First-principles data

Calculations on C15H18N4O2 (P-1, No. 2) with r2SCAN+rVV10 yield a n(N 2p) per atom summed over filled states of 3.3 and a N 2p-band center vs. VBM (occupied states) of -4.69 eV.